{"formula": "the reaction Rh(cod)(Cp)* + O* → Rh(Cp)* + cyclo[CH(O)CH2CH2CHCHCH2CH2CH]* on Rh(100)", "case": "cod: 1,5-cyclooctadiene", "xc": "optB88-vdW//rev-vdW-DF2", "remark": "this method puts whole depositions too far uphill", "reaction energy at infinite separation of the adsorbed species [eV]": -1.34}
{"formula": "InGaZnO4", "sg": "P2/m", "case": "Li on Zn's site next to N on O's site, with its cations ordered, on the O site with 2 Ga + 2 Zn neighbours at a mean 2.03 Å, net spin 0 μB at charge 0 and 1 μB at charge -1, in a metastable form at charge 0", "xc": "HSE06", "remark": "one charge is never the lowest (negative U); a lower electronic state was found; such barriers missed their lab check, and real ones can be far lower", "classical electron capture barrier at charge 0 from the configuration coordinate diagram [eV]": 0.99, "Marcus-theory energy barrier to electron capture, initial charge 0 [eV]": 1.48, "hole capture barrier E_b (classical, CCD, initial charge state q = -1) [eV]": 0.06, "ΔE_b for h⁺ capture (Marcus), initial charge state -1 [eV]": 0.07}
{"formula": "dimerized Ge(100) (2×1) fully covered by OH/H pairs, one per dimer, with the OH groups in line along one side of the row", "case": "C atom (in C6H18N3Sn; bonded to 3 H and N; one of 6 alike) of the adsorbed product of the step O-H* + Sn(NMe2)4 → O-Sn(NMe2)3* + HNMe2, coverage 0.78 per nm²", "xc": "r2SCAN on r2SCAN+rVV10 geometries", "remark": "the product may have lower forms", "Bader atomic charge q(C) in the electronic ground state [e]": 0.36, "Bader charge on C in the core-hole state, including the charge of the hole [e]": -0.74, "change in adsorbate Bader electron population from the ground state to the core-hole state (overestimates electron transfer)": 0.10, "full span of initial-state C 1s XPS shifts within the set of like atoms (highest − lowest) [eV]": 0.53}
{"formula": "clean (001) face of HfO2 in the monoclinic phase", "case": "surface Hf atom (bonded to 6 O, and to Cl of the adsorbate; 1.1 Å below the adsorbate-free surface's top heavy atom) beside intact adsorbed TiCl4, coverage 0.95 per nm²", "xc": "r2SCAN ΔSCF on r2SCAN+rVV10 geometries", "remark": "its lab check passed, but had no case like this; the surface is metastable, as it has a lower form; its calibration, in a metal, may not carry over; at best metastable, as a reacted form is lower; less sure for a transition metal in a compound", "E_B(Hf 4f7/2) (adsorbate-free surface E_vac = 0, calibrated to one experimental line) [eV]": 22.55}
{"formula": "the gas-phase ion-pair formation e⁻ + CoCp(CO)(OH2) → Co(CO)(OH2)⁺ + Cp⁻ + e⁻", "xc": "PBE0-D3(BJ)//ωB97X-D3(BJ)", "remark": "not checked against measurements; a ground state's spin is unsure", "thermochemical threshold at 0 K [eV]": 7.29}
{"formula": "CH2CH2I on the Ir(111) surface at a hexafluoroacetylacetonate precoverage of 1.9 nm⁻²", "case": "1.61 nm² cell, hfac: hexafluoroacetylacetonate", "xc": "optB88-vdW//rev-vdW-DF2", "remark": "the same calculation in rev-vdW-DF2 missed its lab check on clean surfaces; the clean surface's cell may differ in width", "change in adsorbate binding energy from the clean surface (positive = weakened, negative = strengthened) [eV]": 0.01}
{"formula": "α-cristobalite SiO2(101) with a single-silanol density of 4.9 nm⁻²", "case": "band of the Si-O stretch of OH bonded to Si (mixed with the motion of the slab's own bonds; bend of OH bonded to Si; 2 modes per cell) at the reacting site before the step O-SiMe3* + ZnEt2 → O-ZnEt* + SiMe3Et (earlier: SiMe3(NMe2) binds at O-H and loses NMe2 as HNMe2), 1.6 nm² cell", "xc": "r2SCAN+rVV10", "remark": "such values missed their lab check in r2SCAN+rVV10", "harmonic freq. (intensity-weighted avg.) [1/cm]": 971, "ν̃_harm with H replaced by ²H [1/cm]": 939}
{"formula": "amorphous In-Ga-Zn-O (In:Ga:Zn = 3:2:1)", "case": "In atom (bonded to 6 O; 2.85 Å from the defect) at an O vacancy holding two H (charge +2; as one H on metal and a hydroxyl; the missing O was bonded to 3 In and 1 Ga; nearest metals In at 2.1 Å, In at 2.2 Å, Ga at 2.4 Å, In at 2.4 Å and Ga at 3.7 Å)", "xc": "r2SCAN", "remark": "such values missed their lab check, which had only other elements; a learned potential made the glass", "¹¹⁵In quadrupolar coupling constant C_Q [MHz]": 204, "η (EFG)": 0.88}
{"formula": "ordered Mg0.5Zn0.5Se", "sg": "No. 115", "case": "yttrium on the zinc site, an ordered alloy", "xc": "r2SCAN+rVV10", "Bader charge on Y for defect charge state q = +1 [e]": 1.95}
{"formula": "amorphous In-Ga-Zn-O (In:Ga:Zn = 1:1:2)", "case": "In atom (bonded to 6 O; 3.82 Å from the defect) at an O vacancy (charge +2; the missing O was bonded to 1 In and 2 Ga; nearest metals Ga at 1.8 Å, In at 2.4 Å, Ga at 2.7 Å, Ga at 3.2 Å and In at 3.6 Å)", "xc": "r2SCAN", "remark": "such values missed their lab check, which had only other elements; a learned potential made the glass", "¹¹⁵In quadrupolar coupling constant C_Q [MHz]": 116, "η (EFG)": 0.79}
{"formula": "Ruddlesden-Popper-type Ba4Ti3O10", "case": "(001) film at 0% biaxial strain, space group Fmm2, the ideal Ruddlesden-Popper cell's axes a ≤ b", "xc": "PBEsol on r2SCAN+rVV10 geometries", "remark": "this method missed its lab check", "ε_∞,aa": 5.58, "high-frequency dielectric constant along b": 5.58, "high-frequency dielectric constant along c": 5.63}
{"formula": "orthorhombic Hf0.5Zr0.5O2(100) on amorphous SiO2", "case": "O vacancy (charge +2; 3.0 Å into the orthorhombic Hf0.5Zr0.5O2 from the interface; nearest its centre are O at 2.2 Å, O at 2.2 Å and Hf at 2.3 Å) in a stack", "xc": "PBEsol on HSE06 geometries", "remark": "atoms' shifts narrowly missed their lab check; one small model of the interface; the alloy is an ordered stand-in", "defect-induced Zr 3d BE shift in the initial-state approximation (one atom, 2.6 Å from the defect center) [eV]": 0.35, "defect-induced Hf 4f BE shift in the initial-state approximation (one atom, 2.7 Å from the defect center) [eV]": 0.24, "defect-induced O 1s core-level binding energy shift (initial-state approximation, single atom at 2.7 Å from the defect centre, 3rd highest in value of 3 groups there) [eV]": 0.28, "defect-induced ΔE_B(O 1s) (initial state, one atom 2.7 Å from the defect center, 2nd highest of 3 distinct values there) [eV]": 0.35, "change in O 1s binding energy on introducing the defect (initial-state model, single-atom value, highest among 3 kinds of site 2.7 Å from the defect centre) [eV]": 0.47, "defect-induced O 1s BE shift in the initial-state approximation (one atom, 2.9 Å from the defect center) [eV]": 0.31}
{"formula": "non-crystalline In-Ga oxide of metal composition In:Ga = 2:1", "case": "O atom (neighbours In at 2.04 Å (which has 5 O), In at 2.15 Å (6 O), In at 2.31 Å (6 O)), defect-free, quenched sample 3, 1 eV broadening, energy scale calibrated to ZnO's measured peak", "xc": "r2SCAN with half a core hole", "remark": "such values missed their lab check; a learned potential made the glass", "O K-edge XANES onset energy at σ = 0.25 Mb [eV]": 530.78, "O K-edge absorption centroid position in the 528–548 eV window [eV]": 538.22, "O K-edge XANES peak energy (peak 1 of 3) [eV]": 532.9, "energy position of oxygen K-edge XANES peak 2 of 3 [eV]": 536.3, "position of the 3rd of 3 oxygen K-edge X-ray absorption peaks [eV]": 539.1}
{"formula": "F⁻-induced cleavage of the Si-C bond of SiF3-CH2Cl in water (cluster model of an as-deposited or plasma-treated low-k film)", "case": "3 further explicit waters, etchant at 1 mol/L, associative path", "xc": "B3LYP-D4/C-PCM", "remark": "this method missed its lab check", "G(top) − G(bottom) at 25 °C for the two points that set the ωB97M-V barrier [kJ/mol]": 128.0}
{"formula": "wurtzite BeO", "sg": "No. 186", "case": "gold on the beryllium site, with the pure elements as reservoirs", "xc": "HSE06", "remark": "not checked against measurements", "energy of defect formation with the Fermi level at the gap centre [eV]": 9.64, "thermodynamically stable charge state at E_F = E_VBM + E_g/2 [e]": -1, "E_f(q = +2, E_F = E_VBM) [eV]": 7.71, "E_f(q = +1, E_F = E_VBM) [eV]": 8.51, "E_f(q = 0, E_F = E_VBM) [eV]": 11.05, "E_f(q = -1, E_F = E_VBM) [eV]": 14.43}
{"formula": "Si(111):H (1 H per top Si)", "case": "etch step I2(g) → I (on a further Si) + I (on a further Si), with the surface's Si-Si parted, and Si-H formed (the first reaction of I2 near the Si-Si back bond of (*Si)3SiI), 1.15 nm² cell", "xc": "transition-state theory on HSE06-D3(BJ)//r2SCAN+rVV10", "remark": "r2SCAN+rVV10 missed its lab check on barriers; another bond may react more easily", "log10 of the reaction rate per free site in s⁻¹ from the gas phase at 1 Torr and 25 °C": -8.6, "log10 of the reaction rate per free site in s⁻¹ from the gas phase at 1 Torr and 250 °C": -3.9, "log10 of the reaction rate per free site in s⁻¹ from the gas phase at 1 Torr and 600 °C": -1.2, "log base 10 of the per-second reaction rate constant of the adsorbed species at 25 °C": -5.5, "log base 10 of the per-second reaction rate constant of the adsorbed species at 250 °C": 2.4, "log base 10 of the per-second reaction rate constant of the adsorbed species at 600 °C": 6.6}
{"formula": "vacancy of In beside an adatom of H in free-standing monolayer InSe", "xc": "r2SCAN+rVV10", "remark": "a lower state was found; such values missed their lab check", "(2+/0) transition level above the valence band [eV]": -0.07, "(2+/0) transition level below the conduction band [eV]": 2.14, "(+2/0) transition level referenced to vacuum [eV]": -6.34}
{"formula": "tetragonal (P42/nmc) Hf0.5Zr0.5O2 with Na on 6.25% of the cation sites and compensating vacancies on 4.69% of the O sites", "case": "stress-free, one quasi-random Hf15Zr15Na2O61 cell", "xc": "PBEsol", "remark": "not checked against measurements; the tetragonal cell is distorted, and is tetragonal only on average", "calculated E_g (counting any defect levels) [eV]": 3.86}
{"formula": "the reactant complex of the gas-phase ligand exchange AlH(CH3)Cl + BH3 → AlH2Cl + BH2CH3", "case": "singlet", "xc": "PW6B95-D3(BJ)//ωB97X-D3(BJ)", "remark": "not checked against measurements", "enthalpy relative to the separated reactants at 298 K [kJ/mol]": -170.2}
{"formula": "N on O's site with added F near the interface of amorphous SiO2 on amorphous InGaZnO4 (model 2)", "case": "3.5 Å into the amorphous InGaZnO4 from interface 1", "xc": "HSE06", "remark": "one site in one model; one charge is only metastable; the glass itself may hold the carrier; includes a wider rearrangement of the stack; an unsure charge correction; this method missed its lab check", "E_t − E_v (+5/+4), a-InGaZnO4 [eV]": -0.36, "E_t − E_v (+4/+3), a-InGaZnO4 [eV]": 3.16}
{"formula": "SiH3 adsorbed on Co/Si-terminated CoSi(100) precovered with 1.9 (Cp) per nm²", "case": "1.56 nm² cell", "xc": "rev-vdW-DF2", "remark": "this method missed its lab check on clean surfaces; the clean surface's cell may differ in width", "change in adsorbate binding energy from the clean surface (positive = weakened, negative = strengthened) [eV]": -0.08}
{"formula": "Ti–Bi pair (neutral atoms, isolated)", "case": "lowest electronic state found, head-on collision, by centre-of-mass energy", "xc": "scalar-relativistic CCSD(T)", "remark": "not checked against measurements; lacks spin-orbit coupling, which matters here", "turning-point distance for a collision energy of 1 eV [Å]": 2.086, "turning-point distance for a collision energy of 30 eV [Å]": 1.485, "turning-point distance for a collision energy of 100 eV [Å]": 1.180}
{"formula": "non-crystalline In-Zn oxide of metal composition In:Zn = 2:1", "case": "Zn atom (bonded to 4 O; 3.87 Å from the defect) at an O vacancy (charge 0; the missing O was bonded to 3 In and 1 Zn; nearest metals Zn at 1.8 Å, In at 1.8 Å, In at 2.5 Å, In at 2.7 Å and Zn at 3.8 Å)", "xc": "r2SCAN", "remark": "such values missed their lab check; a learned potential made the glass", "⁶⁷Zn quadrupolar coupling constant C_Q [MHz]": 23.9, "η (EFG)": 0.47}
{"formula": "4H-SiC", "sg": "No. 186", "case": "scandium on the silicon site paired with interstitial oxygen, in its lowest form at each charge", "xc": "DD-r2SCAN", "remark": "not checked against measurements", "lowest principal elastic dipole moment at charge -1 and E_F = E_v (positive sign: defect expands the lattice) [eV]": 15.1, "intermediate principal value of the elastic dipole tensor (positive = expansive) for charge state -1, Fermi level at the VBM [eV]": 24.1, "maximum eigenvalue of the elastic dipole tensor P_ij for q = -1 and E_F = E_VBM (positive = expansive) [eV]": 45.2}
{"formula": "O in-diffusion at Al-terminated RuAl(100)", "case": "the most weakly bound atom of an adsorbed layer of 5.6 O atoms/nm² (4 per cell), with the others left on the surface, from its most stable site on the surface to that up to 2.15 Å deep", "xc": "r2SCAN+rVV10 + harmonic transition-state theory on rescaled rev-vdW-DF2 geometries and vibrations", "remark": "not checked against measurements; rough, as the saddle is mainly a motion of other atoms; the saddle leads to a state with another adatom moved", "log10 k (k in s⁻¹) at 200 °C": -23.7, "log10 k (k in s⁻¹) at 300 °C": -17.3, "log10 k (k in s⁻¹) at 400 °C": -12.9}
{"formula": "Co substituting for Al at the Σ9 (221)[1-10] symmetric tilt grain boundary in CsCl-type NiAl", "case": "substituting on the most open Al site, one solute atom per 0.74 nm²", "xc": "r2SCAN", "remark": "not checked against measurements", "solute segregation energy, referenced to a substitutional site in bulk NiAl (negative values favour segregation) [eV]": 0.11}
{"formula": "amorphous GeSe2", "case": "one CH4 molecule, at one cell's bottleneck, centred 2.25 Å from the nearest atom of the undisturbed glass, closest contact H to Se 2.77 Å, at the transition state", "xc": "r2SCAN+rVV10", "remark": "a learned potential made the glass", "net Bader charge on the molecule [e]": -0.04, "internuclear distance of the longest bond in the molecule [Å]": 1.091, "maximum atomic displacement of the glass [Å]": 1.38, "distortion energy of the glass matrix [eV]": 0.65}
{"formula": "amorphous Y2Si2O7", "case": "reaction Y-O + NH3 → Y-NH2 + H-O of one molecule with one Y-O bond, at one 2.37 Å bond picked as typical, with the attacked Y bonded to 7 O, and the leaving O to 1 Si and 2 Y at angles of 87° and 129° to the bond", "xc": "PBE0-D3(BJ) on r2SCAN+rVV10 geometries", "remark": "the same calculation in r2SCAN+rVV10 missed its lab check on reaction energies; a learned potential made the glass; other bonds change too; the search is unsure in glasses with a metal; the attacked bond doesn't fully break", "reaction energy ΔE referenced to the isolated molecule and the bare glass, negative if favorable [eV]": 1.88}
{"formula": "Nb4N3", "sg": "I4/mmm", "case": "Ti on Nb's site, the lowest of the inequivalent sites, rich limits set by the pure elements or spontaneous vacancies, ignoring other compounds", "xc": "RPBE on r2SCAN geometries", "remark": "not checked against measurements", "dissolution energy of Ti from bulk Ti (Nb-rich) [eV]": -1.20, "dissolution energy of Ti from bulk Ti (N-rich) [eV]": -2.57}
{"formula": "a shorted capacitor of polar (Pca21) Hf0.5Zr0.5O2 (001) between LaO-ended LaNiO3(001) electrodes", "case": "8 cation planes thick, ordered alloy, cubic perovskite LaNiO3 strained to fit the film, abrupt single-domain model, polarization counted from cubic fluorite", "xc": "HSE06 band edges on the r2SCAN+rVV10 line-up", "remark": "this method missed its lab check; the electrode is strained by up to 6.2%; an electrode reconstructed", "electron Schottky barrier height with polarization pointing away from the interface [eV]": 3.37, "electron SBH at the interface on the head side of the polarization vector [eV]": 3.00, "hole injection barrier at the electrode from which the polarization points away [eV]": 2.36, "φ_Bp at the interface where P points from the film into the electrode [eV]": 2.73}
{"formula": "tetragonal (P42/nmc) phase of Hf0.25Zr0.75O2 doped with Ga on 12.5% of cation sites, with 3.12% of the O sites vacant for charge compensation", "case": "stress-free, one quasi-random Zr21Hf7Ga4O62 cell", "xc": "HSE06 on r2SCAN+rVV10 geometries", "remark": "not checked against measurements; the polar phase is strongly distorted; the tetragonal cell is distorted, and is tetragonal only on average", "shift of the highest occupied level from its position in the polar Pca2_1 phase, using anion alignment [eV]": 0.00, "lowest unoccupied level relative to that of the polar Pca21 phase, aligned at the anions [eV]": -0.04}
{"formula": "NH2/NH-terminated β-Si3N4(0001) (6.0 NH2 nm⁻², 6.0 NH nm⁻²)", "case": "gain peak (mostly the N-H stretch of weakly hydrogen-bonded NH bonded to two Si) in the infrared difference spectrum (after less before, reacting groups only, field normal to the surface, 20 cm-1 line width) of the step N-H* + SiCl4 → N-SiCl3* + HCl, 1.5 nm² cell", "xc": "r2SCAN+rVV10", "remark": "not checked against measurements; the product may have lower forms", "gain in integrated IR intensity per cell, taken as that of one line of matching height [km/mol]": 11}